tetragonal As1 Ga2 Hf4 Ni4 Sb1 (space group I-42m)
functional: DFT-r2SCAN
shear modulus: 86 GPa
Young's modulus: 216 GPa

WC-type VN (space group P-6m2)
functional: DFT-PBEsol
phonon-limited resistivity at 300 K: 18.8 μΩ cm
experiment: VN (NaCl type, Fm-3m): resistivity = 85.9 μΩ cm (298 K)

Cs2GeO3 (space group Cmcm)
functional: r2SCAN0
calculated band gap: 5.79 eV

rhombohedral Be1 Te2 Zn1 (space group R3m), (11-20) surface
functional: r2SCAN+rVV10
ionization energy: 5.41 eV

hexagonal Ag1 Al1 O2 (space group P63/mmc)
functional: DFT-r2SCAN
energy of formation: -2.18 eV/atom

tetragonal Ag2 Si2 Sr1 (space group I4/mmm), (101) surface
functional: DFT-r2SCAN
surface energy: 1.00 J/m2

monoclinic Al1 Ga1 K2 Se4 (space group C2/c)
functional: DFT-r2SCAN
bulk modulus: 28 GPa

orthorhombic S2 Si1 (space group Fdd2)
functional: DFT-r2SCAN
energy of formation: -0.75 eV/atom
experiment: S2 Si1 (Ibam): formation enthalpy = -250.6 kJ/mol (298 K)

orthorhombic Cs1 Hg1 Sc1 Te3 (space group Cmcm)
functional: DFT-r2SCAN
energy of formation: -1.05 eV/atom

monoclinic B5 C5 Na4 (space group Cm)
functional: DFT-PBEsol
logarithmic mean energy of the phonons that couple: 54.4 meV
London penetration depth without defects: 75 nm
coherence length without defects: 10 nm
spread of the superconducting gap over the Fermi surface: 170 %
product of λ and the phonons' mean square energy: 4723 meV²

orthorhombic Cs3 Sb2 Y1 (space group Ibam)
functional: DFT-r2SCAN
net moment: 0.00 μB/atom

monoclinic Ge1 Li1 (space group P2/m)
functional: DFT-r2SCAN
shear modulus: 36 GPa
Young's modulus: 87 GPa

tetragonal Nb1 Te7 Zr2 (space group I4/mmm)
functional: r2SCAN+rVV10
energy of formation: -0.79 eV/atom

tetragonal Ga1 In1 (space group P4/mmm), (211) surface
functional: r2SCAN+rVV10
work function: 4.09 eV

tetragonal Be1 In2 Te4 (space group I-4), (103) surface
functional: DFT-r2SCAN
surface energy: 0.41 J/m2

rhombohedral F3 N1 (space group R3m), (11-20) surface
functional: r2SCAN+rVV10
ionization energy: 8.64 eV

tetragonal Hf3 N4 Sc1 (space group P4/nmm)
functional: DFT (LDA)
density: 11.94 g/cm³
energy above competing phases: 23 meV/atom
states at Fermi level: 0.26 per eV per atom

cubic Be1 Li1 Sb1 (space group F-43m)
functional: r2SCAN with the gap of HSE06, with independent particles
highest principal refractive index at 1550 nm: 3.35

tetragonal O6 Sr2 Ta1 Ti1 (space group I4/m)
functional: DFT-r2SCAN
shear modulus: 95 GPa
Young's modulus: 241 GPa

tetragonal Re1 Si4 V11 (space group P-4m2)
functional: DFT-r2SCAN
energy of formation: -0.55 eV/atom

Mg4Zr15O34 (space group P-1), (1-10) surface
functional: DFT-r2SCAN
ionization energy: 6.72 eV

monoclinic Cd1 Cs2 Se4 Sn1 (space group C2/c)
functional: DFT-HSE06
calculated band gap: 1.97 eV

trigonal Hf1 Li2 Mg1 N8 Y2 Zr3 (space group P3m1)
functional: DFT-r2SCAN
energy of formation: -1.69 eV/atom

2H-SnS2 (space group P-3m1)
functional: r2SCAN with the gap of HSE06, with independent particles
film's extinction coefficient k at 193 nm: 2.08
film's refractive index n at 193 nm: 3.02